{"compound": "β-silicon nitride", "space_group": "P6_3/m", "system": "Hf_Si-v_N, charge -3, on the N site with 3 Si at 1.73 to 1.74 Å, atom: Hf with 3 N at 2.05 to 2.09 Å and 2 Si at 2.57 Å, part of the defect", "method": "r²SCAN ΔSCF", "remark": "such values missed their lab check, which had only other elements; the frozen core may make Hf's shifts 10 to 20% too large", "core-level Hf 4f binding-energy shift (relative to Hf on Si's site at charge 0) [eV]": -3.69, "initial-state part of the Hf 4f shift (relative to Hf on Si's site at charge 0) [eV]": -3.14, "final-state (screening) part of the Hf 4f shift (relative to Hf on Si's site at charge 0) [eV]": -0.55}
{"compound": "amorphous SiO2 with an amorphous HfO2 overlayer", "system": "Hf atom (bonded to 6 O at 2.01 to 2.81 Å; 2.0 Å from the defect's centre; 4.8 Å into the amorphous HfO2 from the other interface) at an O vacancy (charge 0; 5.5 Å into the amorphous HfO2 from the interface) in a stack", "method": "r²SCAN ΔSCF on HSE06 geometries", "remark": "atoms' shifts narrowly missed their lab check; one small model of the interface; the frozen core made Hf's shifts 21% too large in test molecules", "core-level Hf 4f binding-energy shift (relative to the same atom without the defect) [eV]": -0.77}
{"compound": "HfO2/nitrided SiO2 bilayer on a (001)-oriented silicon substrate", "system": "Hf atom (bonded to 5 O at 1.94 to 2.29 Å and 1 N at 2.19 Å; 1.7 Å into the amorphous HfO2 from the SiO2/HfO2 interface nearest the channel's upper face) in a stack", "method": "PBEsol ΔSCF on HSE06 geometries", "remark": "atoms' shifts narrowly missed their lab check; one small model of the interface; a final state kept from drawing electrons into an empty level; the frozen core made Hf's shifts 21% too large in test molecules", "core-level Hf 4f binding-energy shift (relative to the mean line inside the amorphous HfO2) [eV]": -0.07, "initial-state part of the Hf 4f shift (relative to the mean line inside the amorphous HfO2) [eV]": -0.14, "final-state (screening) part of the Hf 4f shift (relative to the mean line inside the amorphous HfO2) [eV]": 0.07}
{"compound": "Mo(110)/m-HfO2(010)/Mo(110) (+5.6 O/nm²)", "system": "Hf atom (bonded to 1 N at 2.03 Å and 5 O at 2.11 to 2.21 Å; bonded to the added N; 3.2 Å into the monoclinic HfO2(010) from the electrode's outer plane) at N on O's site (4.5 Å into the monoclinic HfO2(010) from the electrode's outer plane) in a stack", "method": "r²SCAN ΔSCF", "remark": "atoms' shifts narrowly missed their lab check; one small model of the interface; the shift's zero is unsure by a few tenths of an eV; the frozen core made Hf's shifts 21% too large in test molecules", "core-level Hf 4f binding-energy shift (relative to the mean line 3 to 5.5 Å from the metal in the monoclinic HfO2(010) without the defect) [eV]": -0.77}
{"compound": "amorphous HfO2 on monolayer WS2", "system": "Hf atom (bonded to 6 O at 2.06 to 2.36 Å; 2.1 Å from the defect's centre; 5.4 Å into the amorphous HfO2 from the interface) at an O vacancy (charge 0; 6.2 Å into the amorphous HfO2 from the interface) in a stack", "method": "HSE06 ΔSCF on HSE06+D3(BJ) geometries", "remark": "atoms' shifts narrowly missed their lab check; one small model of the interface; the frozen core made Hf's shifts 21% too large in test molecules", "core-level Hf 4f binding-energy shift (relative to the same atom without the defect) [eV]": -0.71}
{"compound": "amorphous HfO2 on monolayer WSe2", "system": "Hf atom (bonded to 6 O at 1.99 to 2.21 Å and 1 Cl at 2.64 Å; bonded to the added Cl; 2.3 Å into the amorphous HfO2 from the interface) at an O dangling bond (backed by two Hf) with Cl in place of the O (charge 0; 0.9 Å into the amorphous HfO2 from the interface) in a stack", "method": "PBEsol ΔSCF on HSE06+D3(BJ) geometries", "remark": "atoms' shifts narrowly missed their lab check; one small model of the interface; the frozen core made Hf's shifts 21% too large in test molecules", "core-level Hf 4f binding-energy shift (relative to the same atom without the defect) [eV]": -0.15, "initial-state part of the Hf 4f shift (relative to the same atom without the defect) [eV]": -0.09, "final-state (screening) part of the Hf 4f shift (relative to the same atom without the defect) [eV]": -0.06}
{"compound": "monoclinic hafnium oxide", "system": "Y_Hf-v_O, charge +1, on the O site with 3 Hf at 2.04 to 2.14 Å, atom: Hf with 6 O at 2.02 to 2.15 Å, 2.3 Å from the defect", "method": "r²SCAN ΔSCF", "remark": "such values missed their lab check, which had only other elements; the frozen core may make Hf's shifts 10 to 20% too large", "core-level Hf 4f binding-energy shift (relative to the perfect crystal) [eV]": 0.42, "initial-state part of the Hf 4f shift (relative to the perfect crystal) [eV]": 0.40, "final-state (screening) part of the Hf 4f shift (relative to the perfect crystal) [eV]": 0.02}